Calculated properties

BEEF-vdW predicts that Nb10MoWSn4 (space group I-42m) has a DOS near E_F (about ±0.4 eV) of 1.018 states/eV per atom. r2SCAN gives a neutral copper-on-platinum antisite defect (site 3 of 4) in intermetallic Pt9CuSn2 (space group #123) (24-atom supercell) an avg. 1NN radial relaxation around the defect (+ outward, − inward) of -0.031 angstrom and a largest atomic shift in the host crystal of 0.055 angstrom. r2SCAN+D3(BJ) predicts that strontium copper indium selenide (SrCuInSe3) (space group #11) has a calculated max. energy gap near E_F of 0.622 eV and a calculated highest occupied to lowest unoccupied eigenvalue gap of 0.622 eV. PBEsol predicts that Nb4B2SnGe(11-20) surface (space group #187) (slab thickness = 6.5 Å) has a DOS near E_F (about ±0.2 eV) of 0.657 states/eV per atom. r2SCAN gives the (001) surface of Co2PtNi2 (space group C2/m) (12.1 Å film) a DOS near E_F (about ±0.2 eV) of 0.920 states/eV per atom, a spin polarisation in the vicinity of the Fermi level of -69.23 % and a maximum site-projected spin moment of 2.144 Bohr magnetons. rVV10 predicts that ordered Hf0.75Ti0.25Te2 (space group #166) has an average volume per atom of 31.4 Å³ per atom. PET-OMat-S (machine-learned potential) predicts that InAlSe3 (space group Cc) has an E_f of -0.69 eV per atom. rVV10 gives SnSSe (space group C2/c) an orientationally averaged effective hole mass (harmonic average) of 0.538 m₀.